Simulation summary

When Na5AcBr8 [I-4] is calculated with r²SCAN+rVV10, the energy of formation is -1.92 eV/atom.